First-principles data

MgZnO₂ [R3m] (uniaxial strain ∥ [112̄0]: +2.4%, transverse dimensions constant) was studied in DFT-PBE, where its low-frequency dielectric constant equals 8. Within r2SCAN+D4, wurtzite AlN [P63mc] (+1% biaxial strain in the (0001) plane) is found to have a low-frequency dielectric constant of 8. In the lab, unstrained AlN (wurtzite, P63mc) shows a static permittivity of 8.8.